Calculated properties

Si-I, Al on a lattice site paired with Pt on a lattice site, charge 0, spin 1/2, about C1 symmetry, nucleus: Pt with 3 Si at 2.34 to 2.35 Å and 1 Al at 2.44 Å, part of the defect, 2.35 Å from the atom with the most spin; HSE06 hybrid DFT (remark: transition-metal guests' couplings missed their lab check; much of the isotropic part may be the PAW potential's error; the orbital term is left out, and may be large); ¹⁹⁵Pt hyperfine A-tensor eigenvalue closest to zero 208 MHz; ¹⁹⁵Pt principal hyperfine coupling constant (second largest in magnitude) -570 MHz; ¹⁹⁵Pt principal hyperfine coupling constant (largest in magnitude) -636 MHz; core-polarization part of the isotropic ¹⁹⁵Pt hyperfine coupling -70.5 MHz